Simulation summary

trigonal intermetallic Li13Sn5 in P-3m1, under 6 GPa pressure by PBEsol → near-Fermi-level density of states (DOS, window half-width ≈ 0.4 eV) 0.169 states/eV per atom
Ta3Si5Ge8 in Pmm2 by r2SCAN → near-Fermi-level density of states (DOS, window half-width ≈ 0.4 eV) 0.491 states/eV per atom
Ti6VSiC4 in P-6m2 by LDA → near-Fermi-level density of states (DOS, window half-width ≈ 0.4 eV) 0.543 states/eV per atom, spin polarization P close to the Fermi level 3.18 %, largest local spin magnetic moment μ_spin 0.563 Bohr magnetons
NbWO4 in Pmn21, +3% shear strain between [100] and [001] by r2SCAN → near-Fermi-level density of states (DOS, window half-width ≈ 0.4 eV) 0.391 states/eV per atom, E_strained − E_unstrained 3.863 meV/atom, shear component of the stress tensor 3.598 GPa
tetragonal lithium gold antimonide LiAuSb in P4/nmm by rev-vdW-DF2 → near-Fermi-level density of states (DOS, window half-width ≈ 0.4 eV) 0.497 states/eV per atom, E − E(F-43m ordering) 109.0 meV/atom
orthorhombic tungsten rhenium oxide WRe3O12 in Pmm2, +1.6% axial strain in the [100] direction by r2SCAN (remark: doubtful) → near-Fermi-level density of states (DOS, window half-width ≈ 0.4 eV) 0.312 states/eV per atom
orthorhombic ordered W0.75Mo0.25Ge0.25Si1.75 in Pmm2, shear strain of +2.25% between the [001] and [010] directions by r²SCAN+rVV10 → near-Fermi-level density of states (DOS, window half-width ≈ 0.4 eV) 0.107 states/eV per atom
hexagonal Co6TiSiGe5 in P6mm, +1.5% strain along the [0001] axis, no transverse cell relaxation by r2SCAN → near-Fermi-level density of states (DOS, window half-width ≈ 0.4 eV) 0.787 states/eV per atom, spin polarization P close to the Fermi level -27.41 %, largest local spin magnetic moment μ_spin 1.096 Bohr magnetons
trigonal TiPd6Ge3Si3 in P3m1 by r2SCAN (remark: not the ground state) → near-Fermi-level density of states (DOS, window half-width ≈ 0.4 eV) 0.458 states/eV per atom, spin polarization P close to the Fermi level 15.36 %, largest local spin magnetic moment μ_spin 0.868 Bohr magnetons
trigonal tungsten ruthenium nitride WRuN2 in P3m1 by r²SCAN+D3(BJ)-ATM → near-Fermi-level density of states (DOS, window half-width ≈ 0.4 eV) 0.487 states/eV per atom
trigonal ordered Ti0.8Zr0.2S0.4Se1.6 in P-3m1, under 6 GPa pressure by PBE+D3(BJ) → near-Fermi-level density of states (DOS, window half-width ≈ 0.4 eV) 0.310 states/eV per atom
trigonal In2B5AlN8 in P3m1 by LDA → near-Fermi-level density of states (DOS, window half-width ≈ 0.4 eV) 0.063 states/eV per atom
hexagonal AlBP2 in P-6m2, under 3 GPa pressure by r2SCAN → near-Fermi-level density of states (DOS, window half-width ≈ 0.4 eV) 0.272 states/eV per atom
Ru3Cu2NiAl6 in Cmmm, -1.2% uniaxial strain along [010] by PBEsol → near-Fermi-level density of states (DOS, window half-width ≈ 0.4 eV) 0.305 states/eV per atom, E_strained − E_unstrained 1.719 meV/atom, applied uniaxial stress (σ > 0 for tension) -3.497 GPa
FeCoB in Amm2, +3% uniaxial strain along [100], other dimensions held by PBE → near-Fermi-level density of states (DOS, window half-width ≈ 0.4 eV) 0.875 states/eV per atom, spin polarization P close to the Fermi level -39.84 %, largest local spin magnetic moment μ_spin 2.329 Bohr magnetons, E_strained − E_unstrained 8.812 meV/atom, applied uniaxial stress (σ > 0 for tension) 10.47 GPa
Mn3FeCo12 in P4/mmm by LDA → near-Fermi-level density of states (DOS, window half-width ≈ 0.4 eV) 1.577 states/eV per atom, spin polarization P close to the Fermi level 22.88 %, largest local spin magnetic moment μ_spin 1.950 Bohr magnetons
orthorhombic scandium cobalt germanide Sc3Co2Ge3 in Cmcm by LDA → near-Fermi-level density of states (DOS, window half-width ≈ 0.4 eV) 0.694 states/eV per atom
tetragonal intermetallic Ti4Nb3Al9 in P4/mmm by WC → near-Fermi-level density of states (DOS, window half-width ≈ 0.4 eV) 0.629 states/eV per atom
rhombohedral CoAl (cobalt aluminide) in R-3m, ordered, space group C2/m by LDA → near-Fermi-level density of states (DOS, window half-width ≈ 0.4 eV) 0.916 states/eV per atom, spin polarization P close to the Fermi level -46.59 %, largest local spin magnetic moment μ_spin 0.819 Bohr magnetons
hexagonal intermetallic CaCdZn10 in P6/mmm, +2.4% axial strain in the [11-20] direction by r2SCAN → near-Fermi-level density of states (DOS, window half-width ≈ 0.4 eV) 0.312 states/eV per atom, applied uniaxial stress (σ > 0 for tension) 0.130 GPa
hexagonal niobium carbide Nb5C6 in P6_3/mcm by SCAN → near-Fermi-level density of states (DOS, window half-width ≈ 0.4 eV) 0.319 states/eV per atom
trigonal ordered NbSSe0.5Te0.5 in P3m1, P3m1 configuration, 27% heteroatomic pairs by PBEsol (remark: doubtful) → near-Fermi-level density of states (DOS, window half-width ≈ 0.4 eV) 0.784 states/eV per atom
orthorhombic K2AgF4 (potassium tetrafluoroargentate(II)) in Cmmm by PBE (remark: doubtful) → near-Fermi-level density of states (DOS, window half-width ≈ 0.4 eV) 0.475 states/eV per atom
orthorhombic NiS (nickel(II) sulfide) in Cmc2_1, same cell size and shape as MnS by PBE → near-Fermi-level density of states (DOS, window half-width ≈ 0.4 eV) 1.361 states/eV per atom